crystal & symmetry & system & functional & remark & result \\
\hline
Mg$_{2}$Ir$_{2}$Al & Immm, No. 71 & (010) face, 5.6 Å thin film & WC & doubtful & density of states within about 0.2 eV of the Fermi level 0.374 states/eV per atom \\
TiIr3 & P63/mmc & (0001) surface, 8.8 Å film & HISS & - & density of states within about 0.2 eV of the Fermi level 0.671 states/eV per atom \\
V6Au & R-3 & (10-10) surface, 16.1 Å film & PBEsol & - & density of states within about 0.2 eV of the Fermi level 1.087 states/eV per atom \\
SrLaO$_{4}$ & Cm, No. 8 & - & HISS & - & density of states within about 0.2 eV of the Fermi level 0.736 states/eV per atom \\
Y$_{2}$SiSe & R-3m, No. 166 & (11-20) face, 8.1 Å thin film & mBEEF & - & density of states within about 0.2 eV of the Fermi level 0.229 states/eV per atom \\
B$_{2}$CNdRh$_{2}$ & I4/mmm, #139 & - & rMS-RPBEl & - & density of states within about 0.2 eV of the Fermi level 0.531 states/eV per atom; spin polarisation near the Fermi level 43.13 %; largest spin moment on one atom 2.695 μB \\
Ti6PtGe2 & P-62m & - & GAM & - & density of states within about 0.2 eV of the Fermi level 0.877 states/eV per atom \\
TiNb$_{4}$ & C2/m, No. 12 & (001) face, 8.3 Å thin film & r2SCAN & - & density of states within about 0.2 eV of the Fermi level 1.403 states/eV per atom \\
LaAuGe & - & (11-20) surface slab, ≈9-Å-thick layer with the outermost Au substituted by Cu, indices in the ordered crystal's lattice basis & HISS & - & density of states within about 0.2 eV of the Fermi level 0.370 states/eV per atom \\
Pd$_{4}$Bi$_{3}$ & I4/mmm, No. 139 & (101) face, 3.5 Å thin film & HSE06 & doubtful & density of states within about 0.2 eV of the Fermi level 0.360 states/eV per atom \\
Zr$_{2}$PtGe & P2$_{1}$/m, No. 11 & - & PBEsol & - & density of states within about 0.2 eV of the Fermi level 0.783 states/eV per atom \\
IrPd$_{2}$Sn$_{4}$ & R-3m, No. 166 & - & rev-vdW-DF2 & - & density of states within about 0.2 eV of the Fermi level 0.343 states/eV per atom \\
Ag7Cu2 & C2/m & (100) surface, 8.6 Å film & r2SCAN & - & density of states within about 0.2 eV of the Fermi level 0.264 states/eV per atom \\
Rh$_{3}$Cu$_{7}$ & C2/m, No. 12 & (110) face, 14.1 Å thin film & BEEF-vdW & - & density of states within about 0.2 eV of the Fermi level 0.983 states/eV per atom \\
CuIn$_{3}$ & P2$_{1}$/m, No. 11 & (110) face, 10.6 Å thin film & optPBE-vdW & doubtful & density of states within about 0.2 eV of the Fermi level 0.411 states/eV per atom \\
WSnS4 & Pmmn & sheet, 4 layers & HSE06 & - & density of states within about 0.2 eV of the Fermi level 0.183 states/eV per atom \\
TiTaPtAl$_{3}$ & Amm2, No. 38 & (110) face, 8.2 Å thin film & r²SCAN+SOC & - & density of states within about 0.2 eV of the Fermi level 0.602 states/eV per atom \\
PtNi$_{2}$Al$_{3}$ & P-3m1, No. 164 & (10-10) face, 10.8 Å thin film & PBEsol & - & density of states within about 0.2 eV of the Fermi level 0.499 states/eV per atom \\
MnAu2Zn & - & (110) film, about 9 Å thick, with Pd for the outermost Au & AM05 & - & density of states within about 0.2 eV of the Fermi level 0.498 states/eV per atom; spin polarisation near the Fermi level -24.70 %; largest spin moment on one atom 4.181 μB \\
SrNbO$_{3}$ & R-3c, No. 167 & (11-20) face, 11.4 Å thin film & LDA & - & density of states within about 0.2 eV of the Fermi level 0.345 states/eV per atom \\
H$_{2}$CoO$_{2}$ & P-3m1, No. 164 & 2D slab, 1-layer & r²SCAN+rVV10 & - & density of states within about 0.2 eV of the Fermi level 0.982 states/eV per atom; spin polarisation near the Fermi level -100 %; largest spin moment on one atom 2.708 μB \\
ScPtAgZn & F-43m, No. 216 & (110) face, 11.3 Å thin film & PBEsol & - & density of states within about 0.2 eV of the Fermi level 0.468 states/eV per atom \\
LaPtBN & P4/nmm, No. 129 & (100) face, 3.8 Å thin film & HSE06 & - & density of states within about 0.2 eV of the Fermi level 0.429 states/eV per atom \\
Y$_{2}$Cu$_{2}$Ga & Cmmm, No. 65 & (110) face, 7.7 Å thin film & PBEsol & - & density of states within about 0.2 eV of the Fermi level 0.740 states/eV per atom \\
Ti$_{3}$VC$_{2}$P$_{2}$ & P3m1, No. 156 & (11-20) face, 7.8 Å thin film & MGGAC & - & density of states within about 0.2 eV of the Fermi level 0.410 states/eV per atom \\
Co$_{4}$ZnGa$_{3}$ & R-3m, No. 166 & - & SG4 & - & density of states within about 0.2 eV of the Fermi level 0.339 states/eV per atom \\
Mg$_{3}$YSc$_{3}$ & P6$_{3}$/m, No. 176 & (0001) face, 10.5 Å thin film & PBEsol & - & density of states within about 0.2 eV of the Fermi level 1.756 states/eV per atom \\
Hf$_{3}$AuCu$_{2}$Zn$_{3}$ & P-62m, No. 189 & (10-10) face, 12.0 Å thin film & r²SCAN+SOC & - & density of states within about 0.2 eV of the Fermi level 0.764 states/eV per atom \\
PdAg4Zn5 & P4/mmm & (110) surface, 8.8 Å film & HSE06 & - & density of states within about 0.2 eV of the Fermi level 0.277 states/eV per atom \\
ZrNb2Mo2 & Cmcm & (001) surface, 9.3 Å film & HSE03 & - & density of states within about 0.2 eV of the Fermi level 1.010 states/eV per atom \\
Mn$_{2}$Fe$_{3}$Al$_{4}$ & - & (10-10) surface slab, approximately 14 Å thick, indexed in the unit cell of the ordered structure & r2SCAN & - & density of states within about 0.2 eV of the Fermi level 0.642 states/eV per atom; spin polarisation near the Fermi level -31.29 %; largest spin moment on one atom 3.725 μB \\
La$_{3}$Pd$_{6}$Zn$_{2}$Al & P-3m1, No. 164 & (10-10) face, 4.9 Å thin film & WC & - & density of states within about 0.2 eV of the Fermi level 0.489 states/eV per atom \\